TiO2 (rutile), (111) film at +2% biaxial strain, space group C2
functional: PBEsol
remark: not checked against measurements; functionals give different space groups
calculated energy band gap: 1.93 eV